We ran r²SCAN on the Y-Ru-Zn-Cd compound Y$_6$Ru$_4$ZnCd in P4/mmm (-1.5% [001] uniaxial strain) and found that its lattice constant a is 3.446 Å, its lattice constant c is 42.54 Å, its density is 7.332 g/cm³, its mean distance to the nearest neighbour is 2.963 Å, its shortest distance from Ru to its first shell of neighbours is 2.901 Å and its longest distance from Ru to its first shell of neighbours is 2.990 Å.